DFT results

AgCuIn2Se3S in P1, no. 1 was studied in DFT-r2SCAN, where its density equals 5.489 g/cm³, its mean distance to the nearest neighbour equals 2.428 Å, its lattice constant a equals 5.866 Å, its lattice constant b equals 5.885 Å, its lattice constant c equals 7.173 Å and its mean distance from Se to its 4 nearest neighbours equals 2.580 Å.
Within DFT-r2SCAN, In5AlN4As2 in P3m1, no. 156 is found to have a density of 6.062 g/cm³, a mean distance to the nearest neighbour of 2.178 Å, a lattice constant a of 3.718 Å, a lattice constant c of 18.46 Å and a mean distance from the N site to its 4 nearest neighbours of 2.197 Å.